Simulation summary

crystal; space group; system; functional; result
TiIrRh; P2/c; 2 + 2 superlattice; r2SCAN; "avg. distance from Ir to its 12 NNs 2.731 Å; avg. distance from Rh to its 12 NNs 2.730 Å"
Mg2RuIrZn2; Cm, #8; 2/2 superlattice; PBEsol; "avg. distance from Ir to its 12 NNs 2.745 Å; avg. distance from Ru to its 12 NNs 2.751 Å"